Simulation summary

Q: What does a calculation of effective masses (r²SCAN on HSE06's structure, without spin-orbit coupling) give for Ba3Y2O6 (space group I4/mmm, No. 139) (remark: or more)?
A: The largest principal value of the conduction-band effective mass tensor is 50 m0 and the largest principal effective mass of holes is 50 m0.

Task: estimate the r²SCAN result for YAs15O24 (space group Pm, No. 6) (remark: or more).
Answer: largest principal value of the conduction-band effective mass tensor 50 m0 and largest principal effective mass of holes 50 m0

Q: What does r²SCAN give for TbOBr (space group R-3m) (remark: or more)?
A: The largest principal value of the conduction-band effective mass tensor is 50 m0.